When LaCoN (P42/mmc) is calculated with r²SCAN, the La 5d partial density of states at the Fermi level per eV per La atom is 0.12, the La 4f partial density of states at the Fermi level per eV per La atom is 0.036, the Co 3d partial density of states at the Fermi level per eV per Co atom is 0.51 and the N 2p partial density of states at the Fermi level per eV per N atom is 0.054.

When ordered ZrSn0.5Ge0.5Te (P-4m2) is calculated with r²SCAN, the Te 5p partial density of states at the Fermi level per eV per Te atom is 0.041.